- RuNi(100) surface [C2/m, No. 12], 4.2 Å slab: DFT (PBE) density of states N(E) averaged over approximately EF ± 0.2 eV 1.779 states/eV per atom
- Ir2P [Fm-3m], (111) surface, 9.7 Å film: DFT-LDA density of states N(E) averaged over approximately EF ± 0.2 eV 0.333 states/eV per atom
- NaYAgIn, slab cut parallel to the (110) plane, ~8 Å thick, outermost In replaced by Tl: r2SCAN meta-GGA density of states N(E) averaged over approximately EF ± 0.2 eV 0.723 states/eV per atom
- TiCrSb2(11-20) surface [P-3m1, No. 164], 8.1 Å slab: DFT (PBE) density of states N(E) averaged over approximately EF ± 0.2 eV 0.607 states/eV per atom, spin polarization P close to the Fermi level 3.74 %, maximum local spin moment 3.846 μB
- HfMo2Si6 [C222]: optB88-vdW density of states N(E) averaged over approximately EF ± 0.2 eV 0.239 states/eV per atom
- NbMo2 [Fmmm], (100) surface, 6.4 Å film: r2SCAN meta-GGA (remark: doubtful: the cells may differ in a second way, such as a distortion that only some of them made, so their differences needn't come from the stated change) density of states N(E) averaged over approximately EF ± 0.2 eV 1.278 states/eV per atom
- Co2NiSi6(100) surface [Immm, No. 71], 5.7 Å slab: DFT-LDA density of states N(E) averaged over approximately EF ± 0.2 eV 0.504 states/eV per atom
- NbTi [Cmmm, No. 65]: rev-vdW-DF2 density of states N(E) averaged over approximately EF ± 0.2 eV 1.665 states/eV per atom, mean magnitude of the group velocity on the Fermi surface 3.682 10⁵ m/s
- Zr2NbN3 [Immm, No. 71]: DFT (PBE) density of states N(E) averaged over approximately EF ± 0.2 eV 0.360 states/eV per atom
- CrPI [R3m], sheet, 1 layer: DFT-LDA density of states N(E) averaged over approximately EF ± 0.2 eV 0.634 states/eV per atom, spin polarization P close to the Fermi level 99.29 %, maximum local spin moment 2.610 μB
- Ge2Si [I4/mmm, No. 139], nanosheet, 3-layer-thick film: DFT-LDA (remark: doubtful) density of states N(E) averaged over approximately EF ± 0.2 eV 0.382 states/eV per atom
- Mn3Al(110) surface [Fm-3m, No. 225], 4.0 Å slab: DFT-LDA (remark: not the ground state; doubtful: the cells may be in different spin or electronic states, so their differences needn't come from the stated change) density of states N(E) averaged over approximately EF ± 0.2 eV 1.176 states/eV per atom, spin polarization P close to the Fermi level -2.38 %, maximum local spin moment 2.279 μB